We ran r2SCAN on Y2SnC (R-3m, rhombohedral) and found that its states at Fermi level with spin-orbit coupling is 0.27 per eV per atom.
We ran r2SCAN on TiNiIn5 (P4/mmm, tetragonal) and found that its states at the Fermi level is 0.33 per eV per atom.
We ran r2SCAN on Zr3CoIr2Al3 (P-62m) and found that its bulk modulus is 166 GPa.
We ran r2SCAN+rVV10 on Rb2NpPuS4 (P2/m, monoclinic) and found that its electrons per atom (filled shells, Rb 4p) is 6.0, its band centre from the valence band top (filled shells, Rb 4p) is -11.97 eV, its electrons per atom (filled shells, Np 6d) is 1.9, its electrons per atom (filled shells, Np 5f) is 4.2, its band centre from the valence band top (filled shells, Np 5f) is -0.74 eV and its electrons per atom (filled shells, Pu 6d) is 2.0.
We ran r2SCAN+rVV10 on Rb2CaSn2S4 (C2/m, monoclinic) and found that its electron density of states mass is 0.91 m_e, its effective density of conduction states at 300 K is 2.2e+19 per cm³, its distance to the next conduction band is 0.58 eV, its hole mass is 0.70 m_e, its hole density of states mass is 3.3 m_e and its effective density of valence states at 300 K is 1.5e+20 per cm³.
We ran r2SCAN+U on ZrGeMoO6 (P42nm) and found that its largest spin moment within a sphere is 1.12 μB and its best other order less best altermagnet is -10 meV per magnetic atom.
We ran r2SCAN+rVV10 on CuPtTe4 (P2/m, monoclinic) and found that its colour CIELAB (L*) is 87, its colour CIELAB (a*) is 0.00, its colour CIELAB (b*) is 2 and its colour CIELAB (C*) is 2.
When BaYCuO3 (Cmcm, orthorhombic) is calculated with r2SCAN, the mean Bader basin volume (Ba) is 26.0 Å³, the mean Bader basin volume (Y) is 12.8 Å³, the mean Bader basin volume (Cu) is 15.7 Å³ and the mean Bader basin volume (O) is 15.9 Å³.
When SrEuAsBr (R3m, rhombohedral) is calculated with r2SCAN+rVV10, the volume is 31.1 Å³/atom.
When LiSr2RuN4 (P21/m, monoclinic) is calculated with r2SCAN, the energy above hull is 0.0 meV/atom, the cohesive energy is 4.42 eV/atom and the density is 4.82 g/cm³.
We ran r2SCAN+U on Rb3CoO3 (P63/m, hexagonal) and found that its field gradient Vzz (Rb) is 9.41 ×10²¹ V/m², its field gradient's asymmetry (Rb) is 0.25, its quadrupole coupling size (Rb) is 30.4 MHz, its highest NQR line (Rb) is 15.3 MHz, its field gradient Vzz (Co) is 11.1 ×10²¹ V/m² and its field gradient's asymmetry (Co) is 0.00.
We ran r2SCAN on the Mössbauer hyperfine parameters of 193Ir in CaRuIrGa2 (P4/nmm, tetragonal) and found that its isomer shift against Ir metal (Ir) is 1.25 mm/s.